Calculated properties

formula  space group  theory  result  expt.
NaC3H10P2O7N·H2O  P-1  r²SCAN+rVV10  density 1.93 g/cm³; energy above competing phases 109 meV/atom; cohesive energy 4.32 eV/atom  -
Sc<sub>4</sub>SiS<sub>2</sub>  Cmc2<sub>1</sub>  r²SCAN  density 3.33 g/cm³; energy above competing phases 32 meV/atom; cohesive energy 5.30 eV/atom; states at Fermi level 0.66 per eV per atom  -
Bi<sub>3</sub>PaBa<sub>2</sub>  Fddd  r²SCAN  density 7.79 g/cm³; energy above competing phases -50 meV/atom; cohesive energy 3.77 eV/atom  -
InLi<sub>2</sub>O<sub>2</sub>F  Pmmn  r²SCAN  density 4.87 g/cm³; energy above competing phases 32 meV/atom; cohesive energy 4.33 eV/atom  -
VCsN<sub>2</sub>  Fd-3m  r²SCAN  density 4.89 g/cm³; energy above competing phases -198 meV/atom; cohesive energy 4.70 eV/atom  -
BaLiN  Pnma  r²SCAN  density 4.72 g/cm³; energy above competing phases 34 meV/atom; cohesive energy 3.32 eV/atom  -
NbZrP  Pnma  r²SCAN  density 6.96 g/cm³; energy above competing phases -85 meV/atom; cohesive energy 6.36 eV/atom; states at Fermi level 0.45 per eV per atom  -
Ti<sub>3</sub>O<sub>13</sub>P<sub>3</sub>  P2<sub>1</sub>/m  r²SCAN+U  density 2.97 g/cm³; energy above competing phases 33 meV/atom  -
PS2  P21  r²SCAN+rVV10  density 2.37 g/cm³; energy above competing phases 98 meV/atom; cohesive energy 3.35 eV/atom  -
NiTi<sub>3</sub>C  Cmcm  r²SCAN  density 5.41 g/cm³; energy above competing phases 18 meV/atom; cohesive energy 5.87 eV/atom; states at Fermi level 0.66 per eV per atom  -
Rb2Mg2S3  C2/m  r²SCAN+rVV10  density 2.76 g/cm³; energy above competing phases 12 meV/atom; cohesive energy 3.64 eV/atom  -
Ti2ZnN  P63/mmc  PBEsol  density 5.70 g/cm³; energy above competing phases 42 meV/atom; states at Fermi level 0.52 per eV per atom  -
NiAsO<sub>3</sub>  P1  r²SCAN+U  density 5.76 g/cm³  -
CrBF<sub>5</sub>  C2/c  r²SCAN+U  density 2.73 g/cm³; energy above competing phases -4 meV/atom  -
SrS<sub>2</sub> (strontium disulfide)  I4/mcm  r²SCAN+rVV10  density 3.55 g/cm³; energy above competing phases 4 meV/atom; cohesive energy 4.35 eV/atom  -
InAgZr  F-43m  r²SCAN  density 7.69 g/cm³; energy above competing phases 135 meV/atom; cohesive energy 3.81 eV/atom  -
CuAu-type BiNa  -  r²SCAN  density 6.82 g/cm³; energy above competing phases -45 meV/atom; cohesive energy 2.07 eV/atom; states at Fermi level 0.33 per eV per atom  density = 6.65 g/cm³ (X-ray)
tohdite (Al<sub>5</sub>O<sub>8</sub>H)  -  r²SCAN  density 3.71 g/cm³; energy above competing phases 6 meV/atom; cohesive energy 6.14 eV/atom  density = 3720 kg/m³ (tohdite, 298 K)
B3 beryllium selenide  -  r²SCAN  density 4.25 g/cm³; energy above competing phases -939 meV/atom; cohesive energy 4.10 eV/atom  density = 4.315 g/cm³ (sphalerite), cohesive energy = 725 kJ/mol, or 3.76 eV per atom (heats of formation)
Sc<sub>3</sub>Ge<sub>2</sub>S  Immm  r²SCAN  density 4.34 g/cm³; energy above competing phases 77 meV/atom; states at Fermi level 0.41 per eV per atom  -
RbCdGeAs2  P-1  r²SCAN+rVV10  density 5.12 g/cm³; energy above competing phases -31 meV/atom; cohesive energy 2.87 eV/atom  -
Ti<sub>2</sub>SrO<sub>5</sub>  Cmcm  r²SCAN+U  density 4.46 g/cm³; energy above competing phases 63 meV/atom  -
HfBa<sub>2</sub>O<sub>4</sub>  I4/mmm  r²SCAN  density 7.34 g/cm³; energy above competing phases -10 meV/atom; cohesive energy 6.54 eV/atom  -
AlPtNaO<sub>4</sub>  Imma  r²SCAN+rVV10  density 6.65 g/cm³; energy above competing phases 5 meV/atom; cohesive energy 5.13 eV/atom  -